{"formula": "La6P5S(010) surface", "sg": "#12", "case": "12.6 Å film", "xc": "GGA-PBEsol", "D(E) averaged from about 0.2 eV below to about 0.2 eV above EF [states/eV per atom]": 0.290}
{"formula": "GeGaBiS", "sg": "P3m1", "xc": "HSE06+D3", "average volume per atom [Å3/atom]": 27.3}